{"compound": "VW5Mo6", "space_group": "Immm, no. 71", "method": "DFT (r2SCAN)", "K0 [GPa]": 287}